DFT results

Q: What does HSE06 at r2SCAN's lattice give for the (C_Si + Cu_i) complex in low quartz (silica) (charge 0, C1 symmetry, local vibrational mode: the 2nd highest of 3, mainly a stretch of O-C) (remark: its lab check passed, but had no case like this)?
A: The harmonic vibrational frequency is 1457 cm^-1.